Q: What does HSE06 give for Ga3Al2Bi3Sb2 (space group C2)?
A: The energy relative to the composition-weighted average of Ga₃Al₂Sb₅ and Ga₃Al₂Bi₅ in their C2 forms is 7.011 meV atom⁻¹.